First-principles data

compound & symmetry & system & functional & remark & computed E$_{gap}$ [eV] & experimental value \\
\hline
AlGa$_{2}$N$_{2}$P & Imm2 & +2.4% biaxial strain in the (001) plane, other dimensions held & DFT (PBEsol) & doubtful: the gap is so narrow that the bands may be crossed or inverted & 0.08 & - \\
AlYLaAg & F-43m & - & HSE06 hybrid DFT & - & 0.00 & - \\
NaLi3B2F10 & C2/m & +0.5% biaxial strain in the (001) plane & HISS & - & 10.83 & - \\
wurtzite ZnS & - & - & DFT (PBEsol) & - & 2.16 & band gap = 3.91 eV (2H, 2 K, gap at Gamma) \\